First-principles data

Formula & Symmetry & experiment & Method & Result \\
\hline
Ca2 Li3 O6 Sb1 & C2/m & - & r²SCAN & mass density 3.80 g/cm^3; energy relative to competing phases 24 meV/atom; cohesive energy 4.77 eV per atom \\
scheelite-type KIO$_{4}$ & - & density 3.618 g/cm³ (tetragonal, H0_4) & r²SCAN & mass density 3.71 g/cm^3; energy relative to competing phases 78 meV/atom; cohesive energy 3.00 eV per atom \\
Fe13 Ge3 & Pm-3m & - & r²SCAN & mass density 8.17 g/cm^3; energy relative to competing phases 31 meV/atom; cohesive energy 4.55 eV per atom; DOS at the Fermi level 0.66 per eV per atom \\
Ni5GeO4(BO3)2 & Pnma & - & r2SCAN+U & mass density 5.46 g/cm^3; energy relative to competing phases -25 meV/atom \\
Ag1 Cd1 Cu1 S4 Si1 & I-4 & - & r²SCAN & mass density 4.44 g/cm^3; energy relative to competing phases 11 meV/atom; cohesive energy 3.64 eV per atom \\
B2 Ba3 Ni7 & R-3m & - & r²SCAN & mass density 7.48 g/cm^3; energy relative to competing phases 144 meV/atom; cohesive energy 4.29 eV per atom; DOS at the Fermi level 0.39 per eV per atom \\
Nb4 Si5 V2 & Ibam & - & r²SCAN & mass density 6.35 g/cm^3; energy relative to competing phases -15 meV/atom; cohesive energy 5.99 eV per atom; DOS at the Fermi level 0.56 per eV per atom \\
Cs2NaVO4 & P21/m & - & r²SCAN & mass density 4.32 g/cm^3; energy relative to competing phases -32 meV/atom; cohesive energy 4.69 eV per atom \\
Fe13 Ir3 & Pm-3m & - & r²SCAN & mass density 10.86 g/cm^3; energy relative to competing phases 0 meV/atom; cohesive energy 5.26 eV per atom; DOS at the Fermi level 0.36 per eV per atom \\
Al1 Cu1 S4 Zn2 & I-42m & - & r²SCAN & mass density 3.83 g/cm^3; energy relative to competing phases 1 meV/atom; cohesive energy 3.76 eV per atom \\
Hf1 Ni1 Y1 & Cmcm & - & r²SCAN & mass density 8.22 g/cm^3; energy relative to competing phases 105 meV/atom; cohesive energy 5.27 eV per atom; DOS at the Fermi level 0.66 per eV per atom \\
Au1 Mn7 N2 & P4/mmm & - & r²SCAN & mass density 7.91 g/cm^3; energy relative to competing phases -8 meV/atom; cohesive energy 3.97 eV per atom; DOS at the Fermi level 0.28 per eV per atom \\